DFT results

formula & space group & theory & remark & volume [Å³ per atom] \\
\hline
Fe$_3$SnAl$_2$ & P4/mmm & HSE03 & doubtful & 15 \\
Na2InRhCl6 & R3 & r2SCAN+D3(BJ) & - & 24 \\